DFT results

Formula, Symmetry, Theory, Remark, Result
AsS₂, P1̄, GW (G₀W₀@r2SCAN), -, calculated min. direct gap 2.54 eV; QP weight at the VBM 0.74; quasiparticle weight at the conduction band minimum 0.77; calculated SOC-corrected band gap 2.41 eV; calculated direct band gap with SOC 2.53 eV
K₂VBr₅, C2, r2SCAN+U+rVV10, -, calculated min. direct gap 1.90 eV
LaCrF₆, R3̄m, r2SCAN+U, -, calculated min. direct gap 4.02 eV
LiCdF₄, P1̄, r2SCAN, -, calculated min. direct gap 1.28 eV
LiBaLuS₃, Cmcm, r2SCAN, -, calculated min. direct gap 2.34 eV
Ba₃Ti₂VO₉, C2/m, HSE06, -, calculated min. direct gap 2.34 eV
Li₂WCl₆, R3̄, HSE06, -, calculated min. direct gap 1.44 eV
Li₆HgI₈, Fm3̄m, HSE06, -, calculated min. direct gap 1.87 eV; calculated SOC-corrected band gap 1.74 eV; calculated direct band gap with SOC 1.74 eV
C7H7N5O3, P-1, HSE06, -, calculated min. direct gap 4.07 eV; calculated SOC-corrected band gap 4.07 eV
C₂₁H₁₇ClFN₃O₂, P1, HSE06, -, calculated min. direct gap 4.44 eV; calculated SOC-corrected band gap 4.41 eV
C₂₆H₁₈Mn₄N₂₀O₁₀, P1̄, HSE06, -, calculated min. direct gap 0.41 eV
BaLa₂In₂S₇, Pbam, HSE06, -, calculated min. direct gap 2.24 eV; calculated SOC-corrected band gap 2.23 eV
Cs₂TlBiO₄, I4̄, HSE06, -, calculated min. direct gap 2.17 eV; calculated SOC-corrected band gap 1.42 eV; calculated direct band gap with SOC 1.84 eV
C₁₂H₁₂NaO₁₂Tb, C222₁, HSE06, 4f levels left out, calculated min. direct gap 3.77 eV
KTl₂YCl₆, P2₁/c, HSE06, -, calculated min. direct gap 5.29 eV; calculated SOC-corrected band gap 4.94 eV; calculated direct band gap with SOC 4.94 eV
LiCr5S8, Cm, HSE06, -, calculated min. direct gap 2.25 eV